DFT results

adsorbed AlCl3 on Si(110):H with every surface Si site bearing one H, molecularly adsorbed at 0.80 per nm² by RPBE-D3//r2SCAN+rVV10 (remark: not checked against measurements) => adsorption energy referenced to half a gas-phase Al2Cl6 molecule -0.05 eV
AlMe2Cl adsorbed on a free sheet of graphene, molecularly adsorbed at 0.77 per nm² by RPBE-D3//r2SCAN+rVV10 (remark: not checked against measurements) => adsorption energy relative to ½ [AlMe2Cl]2 0.10 eV
AlCl3 adsorbed on bare amorphous HfO2, coverage 0.84 per nm², intact by RPBE-D3//r2SCAN+rVV10 (remark: not checked against measurements; one small patch, and a learned potential made the glass) => adsorption energy referenced to half a gas-phase Al2Cl6 molecule -2.46 eV
AlCl3 adsorbed on amorphous SiO2 with 4.1 F per nm², coverage 0.69 per nm², intact by RPBE-D3//r2SCAN+rVV10 (remark: not checked against measurements; one small patch, and a learned potential made the glass; the surface is metastable, as it has a lower form) => adsorption energy referenced to half a gas-phase Al2Cl6 molecule -0.07 eV